1. ordered Ba0.75Sr0.25O in Cmmm: DFT-r2SCAN conduction-band effective mass along b 0.46 mₑ, me* along c 0.61 mₑ, conduction-band effective mass along a 0.63 mₑ
2. Ca2ZrSe4 in Pbam: r²SCAN+rVV10 me* along c 0.28 mₑ, conduction-band effective mass along a 1.4 mₑ, conduction-band effective mass along b 9.6 mₑ
3. YPTeS3 in P-1: r²SCAN+rVV10 effective mass of electrons at an angle of 3° to [110] 0.54 mₑ, effective mass of electrons at an angle of 7° to [1−1−1] 0.75 mₑ, effective mass of electrons at an angle of 12° to [1−11] 1.9 mₑ
4. FeMoO4Cl in P4/nmm: r²SCAN+U in-plane (ab) electron effective mass 3.1 mₑ, me* along c 38 mₑ
5. RbCrSn2Cl8 in P-1: r²SCAN+U+rVV10 me* along c 3.5 mₑ
6. CoReO4 in Cmmm: r²SCAN+U me* along c 0.53 mₑ, conduction-band effective mass along b 1.7 mₑ, conduction-band effective mass along a 5.0 mₑ
7. RbFePaO4 in Imma: r²SCAN+U conduction-band effective mass along a 6.1 mₑ, conduction-band effective mass along b 8.9 mₑ, me* along c 12 mₑ
8. BaTa2Se6 in P-31m: r²SCAN+rVV10 in-plane (ab) electron effective mass 1.4 mₑ, me* along c 3.6 mₑ